Computed values

InAl5As5Sb (Cm), +0.8% uniaxial strain along [010] by B1WC → calculated VBM–CBM gap 1.8 eV
Ba2Pt2Pd2P3 (I-4m2) by HSE → calculated VBM–CBM gap 0.0 eV
monoclinic Sn₂Si₄GeC (Pm) by revTPSS → calculated VBM–CBM gap 0.0 eV
orthorhombic C₂H₆S₂ (P2₁2₁2₁), sheared by +4.5% between the [100] and [010] axes by HISS → calculated VBM–CBM gap 5.9 eV
orthorhombic GaSc₂N₃ (Cmcm), (100) in-plane biaxial strain of -1.5% by BEEF-vdW → calculated VBM–CBM gap 1.2 eV
monoclinic Ba₃In₂P₄ (C2/c) by GGA-PBEsol → calculated VBM–CBM gap 1.1 eV
orthorhombic ordered Hf₀.₁₂₅Zr₀.₈₇₅ (Immm) by r²SCAN → calculated VBM–CBM gap 0.0 eV
orthorhombic HgGeSe (Pmn2₁) by DFT-LDA → calculated VBM–CBM gap 0.0 eV